Calculated properties

We ran HSE06 on Mn substituting for Rh (site 1 of 2) in IrRh3 [I4/mmm] (1 in 24) (remark: doubtful) and found that its cell spin magnetic moment is 2.103 μ_B.
We ran SevenNet-l3i5 (machine-learned potential) on Hg_Cd in Ca2CdBi2 [#36] (1 in every 6 substituted) and found that its ΔE_sub is 0.27 eV.
We ran PBEsol on TiRh8 (110) [#139] (t_film = 17.1 Å) and found that its work function φ is 4.98 eV.
When SrY3In2 [#26] is calculated with r2SCAN, the computed E_g is 0.00 eV.
We ran HSE06 on Cu_Zn in ordered Mg0.75Zn0.25O [#15] (1 in every 4 substituted) and found that its computed highest occupied to lowest unoccupied eigenvalue gap is 2.978 eV, its cell spin magnetic moment is 1 μ_B and its maximum local spin moment is 0.755 μ_B.
When the (11-20) surface of PbS [P63/mmc] (8.1 Å film) is calculated with PET-MAD-S 1.6 (machine-learned potential), the surface formation energy is 0.34 J/m2.
We ran PBEsol on K_Ba in cubic perovskite BaMoO3 [#221] (1 in every 8 substituted) (remark: doubtful) and found that its density of states within about 0.4 eV of the Fermi energy is 0.350 states/eV per atom.
We ran SG4 on SnHg3S4 (100) [#121] (t_film = 15.0 Å) and found that its computed E_g is 0.47 eV.